{"formula": "isolated Pd adatom on Ru(0001) at an A step (square microfacet)", "xc": "RPBE", "remark": "the same calculation in r2SCAN+rVV10 missed its lab check on metal adatoms", "adsorption energy at the step foot, relative to the free atom (negative = bound) [eV]": -3.788}
{"formula": "a single Sb adatom at a B step (with a triangular microfacet) of Ag(111)", "xc": "RPBE", "remark": "not checked against measurements", "adsorption energy at the step foot, relative to the free atom (negative = bound) [eV]": -2.683}